{"formula": "CaScCuSe3", "sg": "P21/m", "xc": "SG4", "remark": "doubtful", "conduction-band effective mass [m_0]": 0.50}
{"formula": "InAlK2Sb2", "sg": "P2/m", "case": "superlattice period 2 + 2", "xc": "DFT (PBEsol)", "remark": "doubtful: the gap is so narrow that the bands may be inverted", "conduction-band effective mass [m_0]": 0.16}
{"formula": "ZnGa2Se4", "sg": "P-42m", "xc": "mBJ", "conduction-band effective mass [m_0]": 0.22}
{"formula": "TlLiBr2Cl2", "sg": "Cm", "case": "superlattice period 1 + 1", "xc": "rev-vdW-DF2", "conduction-band effective mass [m_0]": 0.36}
{"formula": "CdI2-type NiO2", "xc": "DFT (r2SCAN)", "conduction-band effective mass [m_0]": 0.82}
{"formula": "ZnMgC", "sg": "P3m1", "case": "superlattice period 3 + 3", "xc": "mTASK", "conduction-band effective mass [m_0]": 0.07}
{"formula": "Cu2AlGaO4", "sg": "P2/m", "case": "1 + 1 superlattice", "xc": "DFT (PBEsol)", "conduction-band effective mass [m_0]": 0.57}
{"formula": "Sc2SeSF2", "sg": "P4mm", "case": "superlattice period 1 + 1", "xc": "TASK", "conduction-band effective mass [m_0]": 0.52}
{"formula": "CdLaCsS3", "sg": "Cmcm", "xc": "DFT (PBEsol)", "conduction-band effective mass [m_0]": 0.32}
{"formula": "AlN", "xc": "r2SCAN+D4", "conduction-band effective mass [m_0]": 0.31}
{"formula": "Sc2AgCuS4", "sg": "I-4", "case": "superlattice period 1 + 1", "xc": "DFT (PBEsol)", "conduction-band effective mass [m_0]": 0.88}
{"formula": "Na2K2PoTe", "sg": "P4/nmm", "case": "superlattice period 2 + 2", "xc": "DFT (r2SCAN)", "conduction-band effective mass [m_0]": 0.22}
{"formula": "B2AsP", "sg": "Pmc21", "xc": "DFT (PBEsol)", "conduction-band effective mass [m_0]": 0.30}
{"formula": "BiMg2Ba2SbH2", "sg": "P21/m", "case": "superlattice period 2 + 2", "xc": "hybrid DFT (HSE06)", "remark": "doubtful", "conduction-band effective mass [m_0]": 0.32}
{"formula": "ScLuCs2Te4", "sg": "R-3m", "case": "superlattice period 1 + 1", "xc": "DFT (PBEsol)", "conduction-band effective mass [m_0]": 0.54}
{"formula": "Cs2AuCuTe2", "sg": "C2/m", "xc": "SOGGA", "conduction-band effective mass [m_0]": 0.33}
{"formula": "SrSbO2Br", "sg": "P21/m", "xc": "hybrid DFT (HSE06)", "conduction-band effective mass [m_0]": 0.90}
{"formula": "PtGeSe", "sg": "P213", "xc": "TASK", "remark": "doubtful", "conduction-band effective mass [m_0]": 1.30}
{"formula": "HgZnCdMgSe4", "sg": "Pm", "case": "superlattice period 2 + 2", "xc": "vdW-DF-C09", "conduction-band effective mass [m_0]": 0.08}
{"formula": "TiMgO3", "sg": "Cmcm", "xc": "DFT (r2SCAN)", "conduction-band effective mass [m_0]": 1.21}
{"formula": "ordered ZnTe0.5Se0.5", "sg": "I-42d", "xc": "DFT (r2SCAN)", "conduction-band effective mass [m_0]": 0.12}
{"formula": "HfRb2F4Br2", "sg": "C2/m", "xc": "WC", "conduction-band effective mass [m_0]": 3.38}
{"formula": "InHSe", "sg": "P-1", "xc": "mBEEF", "conduction-band effective mass [m_0]": 0.28}
{"formula": "Sn2Pb2TeSSe2", "sg": "Cm", "case": "superlattice period 1 + 1", "xc": "r2SCAN+rVV10", "conduction-band effective mass [m_0]": 0.21}
{"formula": "CdAgNaS2", "sg": "P3m1", "xc": "r2SCAN-L", "conduction-band effective mass [m_0]": 0.15}
{"formula": "In2SeSH2", "sg": "P1", "case": "superlattice period 1 + 1", "xc": "rev-vdW-DF2", "conduction-band effective mass [m_0]": 0.27}
{"formula": "GaAlRb2S4", "sg": "C2", "case": "superlattice period 1 + 1", "xc": "DFT (r2SCAN)", "conduction-band effective mass [m_0]": 0.41}
{"formula": "K6OSeS", "sg": "P-3m1", "case": "superlattice period 2 + 2", "xc": "DFT (r2SCAN)", "conduction-band effective mass [m_0]": 0.36}
{"formula": "ZnSiO3", "sg": "R3c", "xc": "DFT (PBEsol)", "conduction-band effective mass [m_0]": 0.32}
{"formula": "PbSnSb2O4ICl", "sg": "Cm", "case": "superlattice period 2 + 2", "xc": "MS2", "conduction-band effective mass [m_0]": 0.37}
{"formula": "SnMg2SiN4", "sg": "Pm", "case": "superlattice period 2 + 2", "xc": "AK13", "conduction-band effective mass [m_0]": 0.34}
{"formula": "CaC2-type BaO2", "xc": "DFT (r2SCAN)", "conduction-band effective mass [m_0]": 0.57}